Calculated properties

| compound | system | theory | remark | net areal density of Cu atoms added per cycle at 200 °C [atoms/nm²] | net areal density of Cu atoms added per cycle at 300 °C [atoms/nm²] |
|---|---|---|---|---|---|
| plasma-free ALD of Cu metal on Cu(111) with [CuI]3 and NH3 | doses: 10 Pa for 2 s then 100 Pa for 10 s, with 5 s purges | a mean-field microkinetic model on rev-vdW-DF2 (worse than guessing on published processes) | this model missed its lab check; growth may be false or begin too cold, as the functionals may put it too far downhill; no growth of Cu | 0.00 | 0.14 |